## Zn4SeS3 in P-43m, cubic, substitutional Sc on the Zn site (Sc_{Zn}), alloy with an ordered atomic arrangement
r2SCAN results
shortest Sc–S bond length, q = 0: 2.52 Å
distance of the Sc atom from the lattice site, charge 0: 0.11 Å